Computed values

r²SCAN+rVV10 predicts that the (10-11) surface of LiBe3NOF8 (R3) (remark: may be polar) has a specific surface energy of 0.34 J/m^2.

r2SCAN meta-GGA gives the orthorhombic IrPtP$_{4}$(101) surface (Pbca) (remark: may be polar) a specific surface energy of 1.88 J/m^2.